First-principles data

## Pt2Al3 in P-3m1, on the lattice of Pt2Ga3
revPBE results
density of states within about 0.2 eV of the Fermi energy: 0.183 states/eV per atom

## VMnB4 in Pmmm, +2.4% biaxial strain in the (100) plane
DFT (PBE) results
density of states within about 0.2 eV of the Fermi energy: 0.469 states/eV per atom
spin polarization near the Fermi level: 12.45 %
maximum site-projected spin moment: 1.827 μB
strain energy: 15.61 meV/atom
mean in-plane normal stress in the tension-positive convention: 13.09 GPa

## alpha-titanium
DFT (PBE) results
density of states within about 0.2 eV of the Fermi energy: 1.102 states/eV per atom
mean Fermi speed: 2.706 10⁵ m/s

## HfZrN2 in P4/mmm, uniaxial strain ∥ [110]: -1.5%, transverse dimensions constant
DFT-LDA results
density of states within about 0.2 eV of the Fermi energy: 0.313 states/eV per atom
mean Fermi speed: 9.963 10⁵ m/s

## CdMnTe2 in P4/mmm
DFT (PBEsol) results
remark: not the ground state
density of states within about 0.2 eV of the Fermi energy: 0.339 states/eV per atom
mean Fermi speed: 5.777 10⁵ m/s
spin polarization near the Fermi level: 25.97 %
maximum site-projected spin moment: 4.224 μB
structural energy difference relative to the Pmn21 form: 64.59 meV/atom

## Mn2AlNbS6 in R3
DFT (PBE) results
density of states within about 0.2 eV of the Fermi energy: 0.327 states/eV per atom
spin polarization near the Fermi level: -84.78 %
maximum site-projected spin moment: 3.855 μB

## Pt5InSi in P4/mmm
DFT (PBEsol) results
density of states within about 0.2 eV of the Fermi energy: 0.439 states/eV per atom

## NbCrP8 in C2
AM05 results
density of states within about 0.2 eV of the Fermi energy: 0.272 states/eV per atom